RbHTe (space group Pmc2_1) was studied in DFT-r2SCAN, where its high-frequency dielectric constant ε_∞ (r2SCAN) equals 4.29.
Cs2CaSnO4 (space group Pnma) was studied in DFT-r2SCAN, where its high-frequency dielectric constant ε_∞ (r2SCAN) equals 3.09.
Within DFT-r2SCAN, Zn4BAsO4 (space group I-4) is found to have a high-frequency dielectric constant ε_∞ (r2SCAN) of 6.41.
Within DFT-r2SCAN, Pb2BrCl3 (space group Pn-3m) is found to have a high-frequency dielectric constant ε_∞ (r2SCAN) of 4.51.
baddeleyite-type NbON (space group P2_1/c) was studied in DFT-r2SCAN, where its high-frequency dielectric constant ε_∞ (r2SCAN) equals 9.40.
Within DFT-r2SCAN, CsCuO2 (space group Immm) is found to have a high-frequency dielectric constant ε_∞ (r2SCAN) of 3.71.
Ca2PCl (space group R-3m) was studied in DFT-r2SCAN, where its high-frequency dielectric constant ε_∞ (r2SCAN) equals 5.00.
Within DFT-r2SCAN, LiSrSb (space group Pnma) is found to have a high-frequency dielectric constant ε_∞ (r2SCAN) of 8.54.